Simulation summary

Pt2IBr3 in P1, -2% biaxial strain in the (001) plane
functional: DD-RSH-CAM
computed minimum vertical band gap: 3.022 eV